First-principles data

Sr2Ag9Zn6 [P6/mmm, hexagonal] | r²SCAN | ⟨V_Bader⟩(Sr): 20.1 Å^3 | ⟨V_Bader⟩(Ag): 23.4 Å^3 | ⟨V_Bader⟩(Zn): 17.5 Å^3
MgZnPdO4 [Imma, orthorhombic] | r²SCAN | ⟨V_Bader⟩(Mg): 4.4 Å^3 | ⟨V_Bader⟩(Zn): 10.9 Å^3 | ⟨V_Bader⟩(Pd): 10.9 Å^3 | ⟨V_Bader⟩(O): 12.3 Å^3
SrPtZnAl [R3m, rhombohedral] | r²SCAN | ⟨V_Bader⟩(Sr): 21.4 Å^3 | ⟨V_Bader⟩(Pt): 36.7 Å^3 | ⟨V_Bader⟩(Zn): 22.0 Å^3 | ⟨V_Bader⟩(Al): 11.1 Å^3
Zr2NbGe2 [P4/mbm, tetragonal] | r²SCAN | ⟨V_Bader⟩(Zr): 15.1 Å^3 | ⟨V_Bader⟩(Nb): 20.0 Å^3 | ⟨V_Bader⟩(Ge): 21.1 Å^3
KNa2NiO2 [I4/mmm, tetragonal] | r²SCAN | ⟨V_Bader⟩(K): 20.6 Å^3 | ⟨V_Bader⟩(Na): 8.8 Å^3 | ⟨V_Bader⟩(Ni): 23.2 Å^3 | ⟨V_Bader⟩(O): 17.8 Å^3
Cu2Fe3Nb(PO4)6 [P1, triclinic] | r²SCAN+U | ⟨V_Bader⟩(Cu): 10.6 Å^3 | ⟨V_Bader⟩(Fe): 7.5 Å^3 | ⟨V_Bader⟩(Nb): 9.0 Å^3 | ⟨V_Bader⟩(P): 2.8 Å^3 | ⟨V_Bader⟩(O): 15.2 Å^3
YAg4Au [F-43m, cubic] | r²SCAN | ⟨V_Bader⟩(Y): 15.9 Å^3 | ⟨V_Bader⟩(Ag): 18.4 Å^3 | ⟨V_Bader⟩(Au): 25.6 Å^3
MnAgZn3 [Cmcm, orthorhombic] | r²SCAN | ⟨V_Bader⟩(Mn): 13.4 Å^3 | ⟨V_Bader⟩(Ag): 17.2 Å^3 | ⟨V_Bader⟩(Zn): 14.6 Å^3
Pb2O3 [Pmn21, orthorhombic] | r²SCAN | ⟨V_Bader⟩(Pb): 17.3 Å^3 | ⟨V_Bader⟩(O): 12.9 Å^3
Ti4C2BiS [P-6m2] | r²SCAN | ⟨V_Bader⟩(Ti): 9.4 Å^3 | ⟨V_Bader⟩(C): 14.2 Å^3 | ⟨V_Bader⟩(Bi): 27.9 Å^3 | ⟨V_Bader⟩(S): 19.4 Å^3
Cs2HgI2Br2 [P21/m, monoclinic] | r²SCAN+rVV10 | ⟨V_Bader⟩(Cs): 39.2 Å^3 | ⟨V_Bader⟩(Hg): 26.2 Å^3 | ⟨V_Bader⟩(I): 55.3 Å^3 | ⟨V_Bader⟩(Br): 40.3 Å^3
CaLa2RhO6 [P21/c, monoclinic] | r²SCAN | ⟨V_Bader⟩(Ca): 10.7 Å^3 | ⟨V_Bader⟩(La): 18.3 Å^3 | ⟨V_Bader⟩(Rh): 10.8 Å^3 | ⟨V_Bader⟩(O): 13.1 Å^3
YAuIn2 [Cmcm, orthorhombic] | r²SCAN | ⟨V_Bader⟩(Y): 17.4 Å^3 | ⟨V_Bader⟩(Au): 27.1 Å^3 | ⟨V_Bader⟩(In): 23.5 Å^3
Hf2MoFe5B2 [P4/mbm, tetragonal] | r²SCAN | ⟨V_Bader⟩(Hf): 12.0 Å^3 | ⟨V_Bader⟩(Mo): 14.8 Å^3 | ⟨V_Bader⟩(Fe): 11.9 Å^3 | ⟨V_Bader⟩(B): 8.8 Å^3
Ca2MgZn3Al4 [P-4m2, tetragonal] | r²SCAN | ⟨V_Bader⟩(Ca): 14.7 Å^3 | ⟨V_Bader⟩(Mg): 7.2 Å^3 | ⟨V_Bader⟩(Zn): 26.8 Å^3 | ⟨V_Bader⟩(Al): 21.2 Å^3
Rb3CaNp2O9 [P3m1, trigonal] | r²SCAN+U | ⟨V_Bader⟩(Rb): 22.6 Å^3 | ⟨V_Bader⟩(Ca): 12.0 Å^3 | ⟨V_Bader⟩(Np): 13.7 Å^3 | ⟨V_Bader⟩(O): 14.9 Å^3
Y2Ta4Zn3C3 [C2/c, monoclinic] | r²SCAN | ⟨V_Bader⟩(Y): 14.8 Å^3 | ⟨V_Bader⟩(Ta): 14.9 Å^3 | ⟨V_Bader⟩(Zn): 19.9 Å^3 | ⟨V_Bader⟩(C): 12.6 Å^3
PtS4F [P-1, triclinic] | r²SCAN+rVV10 | ⟨V_Bader⟩(Pt): 22.5 Å^3 | ⟨V_Bader⟩(S): 22.6 Å^3 | ⟨V_Bader⟩(F): 15.9 Å^3
Dy3Ni6Al2 [Im-3m, cubic] | r²SCAN | ⟨V_Bader⟩(Dy): 18.0 Å^3 | ⟨V_Bader⟩(Ni): 16.2 Å^3 | ⟨V_Bader⟩(Al): 10.9 Å^3
Ba2Pd4GaSb3 [P-4m2, tetragonal] | r²SCAN | ⟨V_Bader⟩(Ba): 25.7 Å^3 | ⟨V_Bader⟩(Pd): 22.4 Å^3 | ⟨V_Bader⟩(Ga): 18.8 Å^3 | ⟨V_Bader⟩(Sb): 25.9 Å^3
CsAuAsS3 [C2/m, monoclinic] | r²SCAN+rVV10 | ⟨V_Bader⟩(Cs): 35.9 Å^3 | ⟨V_Bader⟩(Au): 28.9 Å^3 | ⟨V_Bader⟩(As): 15.5 Å^3 | ⟨V_Bader⟩(S): 29.6 Å^3
La6GeAs3Cl2 [C2/m, monoclinic] | r²SCAN+rVV10 | ⟨V_Bader⟩(La): 24.1 Å^3 | ⟨V_Bader⟩(Ge): 37.3 Å^3 | ⟨V_Bader⟩(As): 34.6 Å^3 | ⟨V_Bader⟩(Cl): 28.0 Å^3
Sr4SnBi [P4/mmm] | r²SCAN | ⟨V_Bader⟩(Sr): 25.8 Å^3 | ⟨V_Bader⟩(Sn): 77.6 Å^3 | ⟨V_Bader⟩(Bi): 73.2 Å^3
RbTeSe [C2, monoclinic] | r²SCAN+rVV10 | ⟨V_Bader⟩(Rb): 30.3 Å^3 | ⟨V_Bader⟩(Te): 43.9 Å^3 | ⟨V_Bader⟩(Se): 40.8 Å^3
La5Co2B6 [R-3m, rhombohedral] | r²SCAN | ⟨V_Bader⟩(La): 27.7 Å^3 | ⟨V_Bader⟩(Co): 16.0 Å^3 | ⟨V_Bader⟩(B): 8.5 Å^3
CsGdTe2 [R-3m, rhombohedral] | r²SCAN+rVV10 | ⟨V_Bader⟩(Cs): 40.1 Å^3 | ⟨V_Bader⟩(Gd): 19.2 Å^3 | ⟨V_Bader⟩(Te): 49.4 Å^3
Tl2IrBr2F4 [C2/m, monoclinic] | r²SCAN+rVV10 | ⟨V_Bader⟩(Tl): 27.8 Å^3 | ⟨V_Bader⟩(Ir): 13.3 Å^3 | ⟨V_Bader⟩(Br): 30.2 Å^3 | ⟨V_Bader⟩(F): 14.2 Å^3
Sc3FeCo2 [P4/mmm, tetragonal] | r²SCAN | ⟨V_Bader⟩(Sc): 11.1 Å^3 | ⟨V_Bader⟩(Fe): 22.5 Å^3 | ⟨V_Bader⟩(Co): 20.6 Å^3
BaIr2Ga2 [I4/mmm, tetragonal] | r²SCAN | ⟨V_Bader⟩(Ba): 24.1 Å^3 | ⟨V_Bader⟩(Ir): 23.1 Å^3 | ⟨V_Bader⟩(Ga): 16.2 Å^3
YAgSn2 [P4/mmm, tetragonal] | r²SCAN | ⟨V_Bader⟩(Y): 16.3 Å^3 | ⟨V_Bader⟩(Ag): 22.4 Å^3 | ⟨V_Bader⟩(Sn): 27.6 Å^3
AgIn2 [Cmmm, orthorhombic] | r²SCAN | ⟨V_Bader⟩(Ag): 20.3 Å^3 | ⟨V_Bader⟩(In): 23.6 Å^3
Hf4NiN2 [Cmcm, orthorhombic] | r²SCAN | ⟨V_Bader⟩(Hf): 13.9 Å^3 | ⟨V_Bader⟩(Ni): 20.6 Å^3 | ⟨V_Bader⟩(N): 12.3 Å^3